Computed values

Within DFT (r2SCAN), KYbSiS4 (space group P21) (at 600 K) is found to have a κ$_{ph}$ ∥ a of 0.78 W m⁻¹ K⁻¹, a lattice thermal conductivity along the b axis of 0.63 W m⁻¹ K⁻¹ and a κ$_{lat}$ (c axis) of 0.36 W m⁻¹ K⁻¹.
Within r2SCAN+rVV10, ordered CdGe$_{0.5}$Si$_{0.5}$As$_2$ (space group I$\bar{4}$, tetragonal) (temp. 300 K) is found to have a κ$_{ph}$ ∥ a of 7.1 W m⁻¹ K⁻¹, a lattice thermal conductivity along the b axis of 7.1 W m⁻¹ K⁻¹ and a κ$_{lat}$ (c axis) of 6.4 W m⁻¹ K⁻¹.